First-principles data

| crystal | symmetry | system | method | remark | result |
|---|---|---|---|---|---|
| CuPt-ordered In0.5Al0.5P | R3m | under 3 GPa pressure | r2SCAN meta-GGA | without LO-TO splitting | ω_max(Γ) 443 cm⁻¹ |
| RhZnSn | F-43m | - | HSE06 hybrid DFT | - | softest optical mode frequency at q = 0 (negative if unstable) 152.3 cm⁻¹ |
| AgAlGeO4 | I-4 | - | r2SCAN+D3(BJ) | - | calculated band gap 2.2 eV |
| Ru2Si | Fm-3m | - | CHGNet 0.3.0 (machine-learned potential) | without LO-TO splitting | ω_max(Γ) 251 cm⁻¹ |